Computed values

According to rev-vdW-DF2//r²SCAN+rVV10, the reaction Mo(MeCp)(CO)2(NO) → O* + C8H7MoNO2* (Mo(MeCp)(CO)2(NO) = dicarbonyl(methylcyclopentadienyl)(nitrosyl)molybdenum) on clean (001) surface of C54-TiSi2 (1.57 nm² surface unit cell) (remark: r2SCAN+rVV10 missed its lab check on barriers; other bonds change too; the slab has a lower form) has a transition-state energy (relative to the separated reactants) of -4.08 eV.

According to DFT-r2SCAN, an O atom (bonded to 3 In and 1 Ga; 3.31 Å from the defect) at interstitial H (charge +1; as a hydroxyl; nearest metals In at 2.6 Å, In at 2.7 Å, In at 2.7 Å, Ga at 2.9 Å and In at 3.0 Å) in amorphous 10:1:1 indium-gallium-zinc oxide (remark: not checked against measurements; a learned potential made the glass; without the cell's charged background, about 0.2 eV higher per unit of positive charge; with the core hole its sign may differ) has an initial-state O 1s binding-energy shift (relative to its element's mean in the defect-free film) of 0.54 eV and an initial-state O 1s binding-energy shift (relative to the same atom without the defect) of 0.07 eV.

At the r²SCAN+rVV10 level, tetragonal (P42/nmc) Hf0.5Zr0.5O2 with Gd on 6.25% of the cation sites and compensating vacancies on 1.56% of the O sites (clamped to the polar phase's (001) plane at -1% biaxial strain, in its own lowest orientation, one quasi-random Hf15Zr15Gd2O63 cell) (remark: not checked against measurements; the tetragonal cell is distorted, and is tetragonal only on average; 4f levels left out) shows a theoretical band gap (counting any defect levels) of 4.57 eV.

According to LAK on r²SCAN geometries, an O atom (bonded to 3 In and 1 Zn; 3.57 Å from the defect) at an O vacancy (charge 0; the missing O was bonded to 3 In; nearest metals In at 1.7 Å, In at 1.8 Å, In at 2.8 Å, In at 3.3 Å and In at 3.7 Å) in amorphous oxide of In and Zn in the atomic ratio 2:1 (remark: such values missed their lab check; a learned potential made the glass) has a quadrupole coupling C_Q of ¹⁷O of 2.38 MHz.

According to RPBE ΔSCF on r²SCAN+rVV10 geometries, a Si atom (bonded to N and 3 C) of intact adsorbed SiMe3(NMe2) on bare Cu(111) surface (coverage = 1.14/nm2) (remark: not checked against measurements; the hole is probably overscreened in this small cell) has a core-level Si 2p3/2 binding-energy shift (relative to Si bonded to N and 3 C in gaseous SiMe3(NMe2), after adding the adsorbate-free surface's work function) of -0.12 eV.

According to r²SCAN+rVV10, a C atom (bonded to O, and to Ru of the surface) of intact adsorbed CO on Ru(0001), with a full layer of H in fcc hollows (coverage 0.99 per nm²) has a bond length C-O of 1.15 Å, a bond length C-Ru (to the surface) of 1.85 Å and a height above the adsorbate-free surface's top heavy atom of 2.3 Å.

According to rev-vdW-DF2 on r²SCAN+rVV10 geometries, the reaction Hf-O + CH3OH → Hf-OCH3 + H-O of one molecule with one Hf-O bond in vitreous HfO2 (single typical site: bond length 2.2 Å, Hf under attack with 8 O neighbors, departing O with 3 Hf neighbors and angles to the bond of 103° and 144°) (remark: not checked against measurements; a learned potential made the glass; other bonds change too; the search is unsure in glasses with a metal) has an energy of the molecule beside the bond before it reacts (relative to the free gas and the empty glass) of 2.59 eV.

According to rev-vdW-DF2//r²SCAN+rVV10, the reaction HF(g) → HF(surface, split or whole) on restructured β-Ga2O3(010) surface, fluorinated with terminal and bridge-bonded F, onto which 2.9 HF per nm² have been adsorbed (surface unit cell of 1.37 nm²) (remark: not checked against measurements; a rebuilt layer, which a real surface needn't reach) has a mean reaction energy (from zero up to this coverage) of -0.96 eV and a mean reaction energy (from 1.5 per nm² up to this coverage) of -1.06 eV.

According to r²SCAN-D4/SMD//B3LYP-D4 with no outer waters, the aqueous equilibrium [In(C2H3O2)(H2O)5]²⁺ + C2H3O2⁻ ⇌ [In(C2H3O2)2(H2O)4]⁺ + H2O (ligand, in any protonation state: acetate) (remark: the same calculation in ωB97M-V/SMD missed its lab check; the method's mean absolute error on like measurements is 8.8 log units) has a log10 of the binding constant at 25 °C of 11.0.

At the ωB97X-D3(BJ) level, gaseous Mo(C4H6)(CO) (name: (butadiene)(carbonyl)molybdenum) shows a Hirshfeld charge on the Mo atom of 0.50 e, a Hirshfeld charge on the butadiene ligand of -0.26 e and a Hirshfeld charge on the carbonyl ligand of -0.24 e.

At the ωB97M-V//ωB97X-D3(BJ) level, the gas-phase dissociative ionization e⁻ + SnH2(OMe) → SnH(OMe)⁺ + H + 2 e⁻ (remark: not checked against measurements) shows a thermochemical threshold energy at 0 K of 10.08 eV.

According to r²SCAN-D4//ωB97X-D3(BJ), the gas-phase ion-pair formation e⁻ + SiMe(OEt) → SiMe⁺ + OEt⁻ + e⁻ (remark: not checked against measurements) has a thermochemical threshold energy at 0 K of 10.12 eV.